Computed values

formula & symmetry & theory & remark & result \\
\hline
BaCdSnO4 & Pmc21 & DFT (r2SCAN) & doubtful: two programs disagree under PBEsol & hole mass (harmonic mean over directions) 2.708 m_e \\
CuKC$_2$ & #123 & rev-vdW-DF2 & - & hole mass (harmonic mean over directions) 1.051 m_e \\
CdLiPTe$_4$ & #82 & BEEF-vdW & - & hole mass (harmonic mean over directions) 0.610 m_e \\
LuH$_2$Cl & #166 & rVV10 & - & hole mass (harmonic mean over directions) 0.237 m_e; shear modulus (Hill average) 26.25 GPa; Young's modulus (Hill average) 65.87 GPa; elastic constant C11 144.2 GPa; elastic constant C12 40.51 GPa \\
SrHN & #107 & TASK & doubtful & hole mass (harmonic mean over directions) 0.997 m_e \\
Ba$_4$SbI$_5$ & #12 & DFT (PBEsol) & - & hole mass (harmonic mean over directions) 0.623 m_e; shear modulus (Hill average) 5.67 GPa; Young's modulus (Hill average) 14.03 GPa; Poisson's ratio (Hill average) 0.239; longitudinal speed of sound in a polycrystal 1.925 km/s; transverse speed of sound in a polycrystal 1.128 km/s \\
Ta$_2$LiKO$_6$ & #225 & DFT (PBEsol) & doubtful & hole mass (harmonic mean over directions) 1.538 m_e \\
MgLa2ZrO6 & R-3 & LDA (VWN) & - & hole mass (harmonic mean over directions) 1.098 m_e \\
Sr3CaS2O2 & P4/mmm & DFT (PBEsol) & - & hole mass (harmonic mean over directions) 0.751 m_e; shear modulus (Hill average) 43.95 GPa; Young's modulus (Hill average) 107.8 GPa; highest zone-centre vibration of the computed cell 326.3 cm⁻¹; Poisson's ratio (Hill average) 0.227; longitudinal speed of sound in a polycrystal 5.688 km/s \\
NbInF$_6$ & #225 & DFT (r2SCAN) & - & hole mass (harmonic mean over directions) 1.137 m_e \\
Mg$_3$Ga$_3$Si$_2$TaO$_{14}$ & #150 & DFT (LDA) & doubtful & hole mass (harmonic mean over directions) 5.804 m_e \\
TlSbCl$_6$ & #12 & DFT (LDA) & - & hole mass (harmonic mean over directions) 1.623 m_e \\
RbTlO & R3m & HSE12s+SOC & doubtful & hole mass (harmonic mean over directions) 2.483 m_e \\
AlTlCu$_2$SeS$_3$ & #1 & hybrid DFT (HSE06) & - & hole mass (harmonic mean over directions) 0.394 m_e; energy of mixing from Cu2TlAlSe4 and Cu2TlAlS4 in the I-4 structure 3.438 meV/atom \\
B2NP & P-4m2 & DFT (r2SCAN) & - & hole mass (harmonic mean over directions) 0.276 m_e \\
KInO2 & P-3m1 & DFT (PBEsol) & doubtful & hole mass (harmonic mean over directions) 1.449 m_e \\